## reaction RuCp2* → Ru(Cp)* + (Cp)* on Ru(10-15) precovered with 8.9 NH per nm², in-plane cell area 1.69 nm²
harmonic transition-state theory on RPBE//rev-vdW-DF2 results
remark: may be too fast, as any rise to the separated fragments isn't counted; the reactant is unbound in this method, so this means little
log10 of the forward rate constant in s⁻¹ (200 °C): -25.6
log10 of the forward rate constant in s⁻¹ (300 °C): -19.1
log10 of the forward rate constant in s⁻¹ (400 °C): -14.6

## Al(CH$_{3}$)$_{3}$(ads) on Al$_{3}$Ta(110) (Al-term., 8.6 CH$_{3}$O/nm² preadsorbed), in-plane cell area 1.4 nm²
rev-vdW-DF2 results
remark: an adsorbed state may be short-lived; the layer has a lower arrangement that the search missed
Al-C bond length within the adsorbate: 1.97 Å

## SiH$_{3}$SiH$_{2}$SiH$_{2}$/CoSi$_{2}$(111) (Si-terminated) with 3.4 EtCp/nm² preadsorbed, in-plane cell area 1.49 nm²
optB88-vdW//rev-vdW-DF2 results
remark: the same calculation in rev-vdW-DF2 missed its lab check on clean surfaces; a pose with a barely broken bond is lower; an adsorbed state may be short-lived; the layer has a lower arrangement that the search missed; the clean surface was searched harder than the layer; the clean surface's cell may differ in width
change in adsorption energy from the clean surface (positive if weaker): 1.28 eV

## unpassivated GaAs(110) surface, etch step *GaF2 + HF(g) → *GaF2-F + H (on 1 As), where F is shared with Ga (HF splitting its H-F bond; once the site has reacted with 2 HF), simulation cell of 1.35 nm²
HSE06-D3(BJ)//r2SCAN+rVV10 results
remark: not checked against measurements
adsorption energy before reaction (negative if bound): -0.62 eV
reaction energy (from the separated reactants to the product): -0.55 eV

## cubic La2O3 (Ia-3), Mg on La's site, on the 8a site with 6 O neighbours at a mean 2.45 Å
HSE06 results
remark: this charge state isn't settled
distance from the Mg atom to its nearest neighbour, O (charge +3): 1.98 Å
displacement of the Mg atom from the lattice site (charge +3): 0.72 Å

## ferroelectric LiTaO3 (R3c), P on Ta's site
G₀W₀@r2SCAN + r2SCAN relaxation energies results
remark: the carriers may be the host's own; a charge may not be stable; the host's gap is unsure; the carriers probably lie mostly on the host's atoms; not converged with the cell's size; not checked against measurements
transition level above valence band (+4/+2): 1.65 eV

## polar orthorhombic (Pca21) HfO2 with Ca on 3.12% of the cation sites and Mo on 3.12% of the cation sites, stress-free, one quasi-random Hf30CaMoO64 cell
r2SCAN+rVV10 results
density: 10.178 g/cm³
effective polar phonon frequency: 303 cm-1

## the reaction Al(CH3)3* → Al(CH3)2* + CH3* on Al/Co-terminated CoAl(110) precovered with 6.6 CO per nm², 0.91 nm² cell
rev-vdW-DF2 results
remark: this method missed its lab check on clean surfaces' barriers; the layer rearranges into a higher form than its reference, and a lower one may exist; no saddle, as the path falls straight to the products; DFT didn't follow the whole path; the top lies below the separated reactants or products
energy of the proposed path's top above the separately adsorbed products: 1.05 eV
energy of the proposed path's top relative to the gas-phase reactant: -0.66 eV

## H-covered Ge(001)-2×1, reaction CH3(g) + H* → CH4(g) (abstraction by a radical) at a surface Sn atom next to Ge, 2.56 nm² cell
HSE06-D3(BJ)//r2SCAN+rVV10 with a ωB97M-V cluster correction results
remark: r2SCAN+rVV10 missed its lab check on barriers; no saddle was found; the barrier from the intact adsorbed state is unknown
overall barrier (largest rise from any state to a later one, desorption included): 0.16 eV

## regular Si-Si bond near the interface of SiO$_{2}$ on relaxed Si$_{0.5}$Ge$_{0.5}$(001), 0.7 Å into the Si0.5Ge0.5 from interface 2, total charge 0, reaction: Si-Si + HF → Si-F + H-Si
RPBE results
remark: one path at one site in one model; not checked against measurements
energy of the initial state relative to the neutral site alone and HF in the gas: 0.55 eV
energy of the transition state relative to the neutral site alone and HF in the gas: 1.93 eV
energy of the final state relative to the neutral site alone and HF in the gas: 0.46 eV

## pristine (111) facet of Rh, ordered monolayer of the phosphonic acid C10H6F17O3P (R-PO(OH)2 → RPO3H* + ½ H2, R = 1H,1H,2H,2H-perfluorodecyl), coverage 2.68 molecules nm⁻², 1 per surface cell
rev-vdW-DF2 results
remark: this kind of calculation missed its lab check
monolayer thickness (from the uncoated surface's top atom to the molecules', not counting H): 13.0 Å

## the gas-phase oxidative addition IrCl(CO)3 + SiH2Cl2 → IrH(SiHCl2)Cl(CO)3
transition-state theory with Eckart tunneling on CCSD(T)//ωB97X-D3(BJ) results
remark: the same calculation in ωB97M-V missed its lab check on rates; may be far slower at low pressure; its basis overbinds saddles with such heavy atoms, so the barrier is probably too low
log10 of the rate constant in cm³ molecule⁻¹ s⁻¹ (100 °C, high-pressure limit): -18.0
log10 of the rate constant in cm³ molecule⁻¹ s⁻¹ (200 °C, high-pressure limit): -17.4
log10 of the rate constant in cm³ molecule⁻¹ s⁻¹ (300 °C, high-pressure limit): -17.0
log10 of the rate constant in cm³ molecule⁻¹ s⁻¹ (400 °C, high-pressure limit): -16.7

## added carbon atom in amorphous Ru$_{80}$P$_{20}$, mean of the supercells, without zero-point correction
RPBE on rescaled r2SCAN geometries results
remark: not checked against measurements; a learned potential made the glass
solution energy at the most stable site (per atom, from diamond): 0.47 eV

## the first transition state in the aqueous cleavage of the Si-O bond of Si(OH)2-O in the ring Si(OH)2O(SiH2O)4 (a cluster model of SiO2) by HO2⁻ (keeping its O-O bond), 3 further explicit waters, etchant at 1 mol/L, associative path; at this point: Si-O forms
ωB97M-V/SMD//B3LYP-D4 results
Si-O Wiberg bond order (bond to the leaving group): 0.67
intrinsic atomic orbital charge on the central Si: 1.88 e
intrinsic atomic orbital charge on the leaving O: -1.01 e
Si-O Wiberg bond order (forming bond): 0.21

## chlorine interstitial (Cl_i) in amorphous In-Ga oxide with In:Ga = 1:2, site where the -1 charge state is a chloride anion, Cl coordinated to one Ga at 2.45 Å and two In at 2.84 and 2.99 Å, E$_{F}$ at the conduction band edge, with respect to 1/2 Cl$_{2}$
r²SCAN results
remark: a learned potential made the glass; not checked against measurements; one site in one model; includes a lasting rearrangement of the glass
formation energy (charge -1): -0.72 eV

## loss of one H atom from adsorbed CH$_{3}$NCH$_{2}$ to the surface, forming CH$_{3}$NCH* and H*, on Al-terminated Ni$_{2}$Al$_{3}$(10-11)
rev-vdW-DF2 results
C-H distance in the transition state (breaking bond): 1.61 Å
magnitude of the transition state's imaginary frequency (rigid slab): 701 cm-1
net Bader charge on the adsorbate in the transition state: -1.56 e
zero-point correction to the forward barrier: -0.16 eV